tetragonal thallium indium telluride(110) surface by r²SCAN+rVV10 (remark: may be polar) => γ_surf 0.59 J/m2
TiSnO4(010) surface in Cmmm, No. 65 by r²SCAN+rVV10 => γ_surf 1.25 J/m2
BaAu2O4(213) surface in I41/a, No. 88 by DFT-r2SCAN (remark: may be polar) => γ_surf 1.35 J/m2
La8Sc7MoO24(1-10) surface in P-1, No. 2 by DFT-r2SCAN => γ_surf 1.29 J/m2
BaHf4N6(100) surface in C2/m, No. 12 by DFT-r2SCAN (remark: may be polar) => γ_surf 1.89 J/m2
Sr3Sb4(111) surface in Fdd2, No. 43 by r²SCAN+rVV10 => γ_surf 0.56 J/m2
alpha-niobium hemicarbide(101) surface in Pnma, No. 62 by r²SCAN+rVV10 => γ_surf 3.19 J/m2
BaMg6O(AsO4)4(11-26) surface in R-3m, No. 166 by DFT-r2SCAN (remark: perhaps lowered by a distortion) => γ_surf 0.58 J/m2
Ca4Ni4Ge3(011) surface in Cmcm, No. 63, spin polarisation off by DFT-r2SCAN => γ_surf 1.04 J/m2
LiTeBr4(-211) surface in P-1, No. 2 by r²SCAN+rVV10 => γ_surf 0.16 J/m2
Ag3SiTe4 in I-42m, (110) surface by r²SCAN+rVV10 => γ_surf 0.42 J/m2
Zr4HO(110) surface in I41md, No. 109 by DFT-r2SCAN => γ_surf 1.78 J/m2